Calculated properties

formula	symmetry	theory	formation energy [eV per atom]
Ti$_{3}$Se$_{4}$Te$_{2}$	#156	optB88-vdW	-1.02